First-principles data

PET-OMat-S (machine-learned potential) gives substitutional Zr on the Ca site (Zr(Ca)) in tetragonal FeCaPN (P4/nmm, No. 129) (1 of 8 replaced) a substitution energy of -0.21 eV.
r2SCAN+SOC predicts that monoclinic ZnCd2PbSe4(010) surface (Cm, No. 8) (slab thickness = 8.5 Å) (remark: doubtful: it includes the strain energy of another functional's geometry) has a surface energy of 0.19 J/m².
PBEsol gives a neutral Pb antisite on the S site (Pb(S)) (site 2 of 3) in orthorhombic SnPb3S4 (Pmm2, No. 25) (32 atoms/cell) a calculated gap between filled and empty levels of 0.000 eV.
SG4 predicts that tetragonal InTa3(110) surface (P4/mmm, No. 123) (slab thickness = 9.6 Å) has a density of states within about 0.2 eV of the Fermi level of 0.824 states/eV per atom.
PET-MAD-S 1.6 (machine-learned potential) gives orthorhombic SnPt4(001) surface (Imma, No. 74) (slab thickness = 14.7 Å) a surface energy of 1.73 J/m².
HSEsol gives Hf2TaSe6 (R-3) a density of states within about 0.2 eV of the Fermi level of 0.341 states/eV per atom.
r2SCAN+SOC gives tetragonal TaTiMg (P4/nmm, No. 129) (remark: doubtful: it includes the strain energy of another functional's geometry) a formation energy of 0.06 eV per atom.
DD-r2SCANH gives C substituting for O (site 1 of 4) in Mg2SiO4 (Cmc21) (1 in 24) (remark: doubtful) a calculated widest gap near the Fermi level of 4.638 eV. Experiment gives undoped Mg2SiO4 (forsterite, Pnma) a band gap of 7.8 eV.
MS-PBEl gives substitutional Cd on the W site (Cd(W)) in ε-W2C (1 of 18 replaced) a density of states within about 0.4 eV of the Fermi level of 0.474 states/eV per atom.
PBEsol gives cubic Ti4N (Pm-3m, No. 221) a Poisson's ratio (Hill average) of 0.275, a longitudinal speed of sound in a polycrystal of 7.727 km/s, a transverse speed of sound in a polycrystal of 4.308 km/s and an elastic Debye temperature of 592.7 K.
MS2 predicts that orthorhombic In2ZnPdIr2Hf3 (Amm2, No. 38) (remark: doubtful: it includes the strain energy of another functional's geometry) has a formation energy of -0.67 eV per atom.
r2SCAN predicts that monoclinic Sn2GeSi (Cm, No. 8) (remark: doubtful: the average over energy may be far from the value at the Fermi level itself, and can even change the other way) has a density of states within about 0.4 eV of the Fermi level of 0.042 states/eV per atom.